Calculations on carbon-doped hBN (C replacing B at (0,-1), (1,-1), (1,1) and N at (0,-2), (0,0), (1,0)) subjected to (+2.5, +2.5)% strain with r²SCAN Berry phase and orbital centroids yield a Stark dipole of 14.0 D.